[r2SCAN+rVV10] H2 K4 S1 (R-3m): formation energy from the elements = -0.66 eV/atom
[r2SCAN+U] CdCl2-type MnCl2: computed Eg = 3.91 eV
[r2SCAN+U] Li1 Mn1 O6 Si2 (P21/c): density ρ = 3.46 g/cm3, decomposition energy (negative if stable) = 14 meV atom⁻¹
[r2SCAN] Li3Sr4As3F2 (R3m): formation energy from the elements = -1.92 eV/atom